| Formula | Symmetry | System | Functional | Remark | Result |
|---|---|---|---|---|---|
| rock salt SrO | - | vanadium at the strontium position, sublattice concentration 1/16 | HSE06 | doubtful: it includes the strain energy of another functional's geometry | substitution energy 1.8 eV |
| Ge$_2$PtS$_2$Te$_2$ | - | neutral platinum vacancy in a sheet, supercell size: 35 atoms | GGA-PBEsol | - | electron affinity 5.4 eV |
| Pt$_4$La$_3$Ge$_2$ | C2/m | (010) surface plane, film thickness 4.3 Å | GGA-PBEsol | - | density of states within about 0.2 eV of the Fermi level 0.703 states/eV per atom |
| Cu$_2$Ag$_3$Co$_2$ | Cm | neutral silver antisite on the cobalt site (next to 5 Ag, 2 Co and 5 Cu), 35-atom host supercell, chemical potentials taken from the elemental phases | r²SCAN | doubtful: it includes the strain energy of another functional's geometry | defect formation energy -0.1 eV |